hydroxylated α-cristobalite SiO2(101) (single silanols, 4.9 OH/nm²), O atom (in Cl3HMoO; bonded to H and Mo; accepting an H bond from O, donating an H bond to O) of the adsorbed product of the step O-MoCl4* + H2O → O-MoCl3(OH)* + HCl (earlier: MoCl5 binds at O-H and loses Cl as HCl), surface coverage 0.61 nm⁻² by HSE06 ΔSCF on r2SCAN+rVV10 geometries (remark: its lab check passed, but had no case like this; the product may have lower forms) => EB(O 1s) (adsorbate-free surface E_vac = 0, calibrated to one experimental line) 537.82 eV, O 1s chemical shift referenced to the substrate's own O 1s line -0.13 eV